When anatase (TiO2)_16 containing 1 substitutional Hf at Ti positions (fully relaxed, space group P-4m2) is calculated with HSE06 on r2SCAN+rVV10 geometries (remark: not checked against measurements), the computed energy band gap is 3.70 eV.
We ran PBE0-D3(BJ)//ωB97X-D3(BJ) on the reaction CF3CH=CHF(g) + e⁻ → CF3CHCF(g) + H⁺(g) + 2e⁻ (parent molecule: (E)-1,3,3,3-tetrafluoropropene) and found that its thermochemical threshold at 0 K is 18.32 eV.
When the 96 O atoms in amorphous InGaZnO4 of low density (5.53 g/cm³) (defect-free, quenched sample 1) is calculated with r2SCAN (remark: not checked against measurements; a learned potential made the glass), the one-sigma scatter of initial-state 1s BE shifts among O atoms is 0.38 eV, the lowest initial-state O 1s core-level shift (CLS) with respect to the mean binding energy is -0.75 eV and the highest O 1s binding energy shift from the atoms' average in the initial-state approximation is 1.17 eV.
When the splitting of adsorbed C2H4 into adsorbed CH2CH and one hydrogen adatom on the nitrogen-terminated (10-11) plane of epsilon-phase TaN is calculated with harmonic transition-state theory on r2SCAN+rVV10//rev-vdW-DF2 (remark: the same calculation in rev-vdW-DF2 missed its lab check on barriers), the base-10 logarithm of the forward reaction rate constant in s⁻¹ at 200 °C is 5.0, the base-10 logarithm of the forward reaction rate constant in s⁻¹ at 300 °C is 6.3, the base-10 logarithm of the forward reaction rate constant in s⁻¹ at 400 °C is 7.3, the lg(k_rev/s⁻¹) at 300 °C, site-normalised, unit coverages is 1.6 and the log10 of the reaction probability per gas-surface collision at 300 °C is 0.0.
We ran r2SCAN on the polar Pca2₁ phase of HfO2 with 12.5 cat.% In and 12.5 cat.% Ta (zero stress, single Hf24In4Ta4O64 SQS, single domain, axis 1 ∥ long axis, axis 3 ∥ P (fluorite reference)) (remark: not checked against measurements) and found that its stiffness matrix element C11 is 315 GPa, its stiffness matrix element C22 is 394 GPa, its stiffness matrix element C33 is 386 GPa, its stiffness matrix element C23 is 128 GPa, its stiffness matrix element C13 is 86 GPa and its stiffness matrix element C12 is 124 GPa.
When an isolated pair of neutral Cl and Cs atoms (lowest electronic state found, relative to the separate atoms) is calculated with scalar-relativistic PBE0 (remark: not checked against measurements), the interatomic potential energy U(r) at r = 1.2 Å is 85.26 eV, the interatomic potential energy U(r) at r = 1.3 Å is 58.31 eV, the interatomic potential energy U(r) at r = 1.4 Å is 39.58 eV, the interatomic potential energy U(r) at r = 1.5 Å is 27.02 eV, the interatomic potential energy U(r) at r = 1.6 Å is 18.35 eV and the interatomic potential energy U(r) at r = 1.8 Å is 7.478 eV.
We ran HSE06 on r2SCAN geometries on a Zn atom (with a share of the trapped electrons; neighbours O at 1.94 and 2.10 Å; nearest metal Zn at 2.40 Å; 4.4 Å from the defect) at an O vacancy holding one H (charge -1; as H on metal; the missing O was bonded to 2 In and 2 Zn; nearest metals Zn at 1.8 Å, In at 2.0 Å, In at 2.3 Å, Zn at 2.4 Å and Zn at 3.3 Å) in amorphous ternary oxide containing indium and zinc in a mole ratio of 1 to 3 (remark: such values missed their lab check; a learned potential made the glass; it may ionize in a larger cell; metals trap two of the electrons, and in HSE06 such forms are almost never as stable as charge +1) and found that its QCC C_Q for Zn-67 is 35.1 MHz and its asymmetry ηQ of the quadrupole coupling tensor is 0.89.
When Ge-Ge bond cleavage in GeHF2-GeH3 (a cluster model of germanium) by HF2⁻ in aqueous solution (1 M etchant, 3 more waters treated explicitly, associative channel) is calculated with ωB97M-V/C-PCM//B3LYP-D4 (remark: this method missed its lab check; B3LYP-D4 and ωB97M-V disagree, so the saddle may be misplaced; ωB97M-V's barriers for Ge and SiGe are far above those from measured etch rates), the ΔG‡ at 25 °C (maximum rise in G from the reactants or any prior minimum) is 128.3 kJ/mol and the log₁₀(k_TST/s⁻¹) per bond (25 °C, [etchant] = 1 M) is -9.7.
We ran collision-limit rate theory on PW6B95-D3(BJ)//ωB97X-D3(BJ) on AlF3 + BH3 → AlHF2 + BH2F (gas-phase ligand exchange) (remark: not checked against measurements; no saddle was found, and the real rate may be far lower) and found that its log10 of an upper bound on the high-pressure-limit rate coefficient in cm³ molecule⁻¹ s⁻¹ at 100 °C is -9.8, its log10 of an upper bound on the high-pressure-limit rate coefficient in cm³ molecule⁻¹ s⁻¹ at 200 °C is -9.5, its log10 of an upper bound on the high-pressure-limit rate coefficient in cm³ molecule⁻¹ s⁻¹ at 300 °C is -9.4 and its log10 of an upper bound on the high-pressure-limit rate coefficient in cm³ molecule⁻¹ s⁻¹ at 400 °C is -9.3.
When *Al(CH3)2ClI → *Al(CH3)2I + *Cl on Al3Ti(110) (Al-terminated) is calculated with r2SCAN+rVV10//rev-vdW-DF2 (remark: this method puts whole depositions too far uphill; an adsorbate has partly split), the ΔE_rxn (species adsorbed separately) is -0.04 eV.
We ran r2SCAN + harmonic transition-state theory on H_i diffusion in tetragonal IrO2 [P42/mnm, No. 136] (excluding tunneling effects, along an unspecified direction) (remark: not checked against measurements) and found that its DD/DH at 100 °C is 0.25, its DD/DH at 400 °C is 0.43 and its DD/DH at 800 °C is 0.56.
When the gas-phase reaction HfCp2(OH)2 → HfCp2(OH) + OH is calculated with a collision-limit estimate on CCSD(T)//PBE0-D3(BJ) (remark: not checked against measurements), the log10 of an upper bound on the high-pressure rate constant in s⁻¹ at 200 °C is -33.3, the log10 of an upper bound on the high-pressure rate constant in s⁻¹ at 300 °C is -24.3 and the log10 of an upper bound on the high-pressure rate constant in s⁻¹ at 400 °C is -17.9.